Within HSE12s, monoclinic Cu<sub>4</sub>Sr<sub>4</sub>Si<sub>7</sub>Ge [Cm, #8] (remark: doubtful: it includes the strain energy of another functional's geometry) is found to have an energy of mixing from SrCuSi2 and SrCuGe2 in the Cmcm structure of 2.596 meV/atom.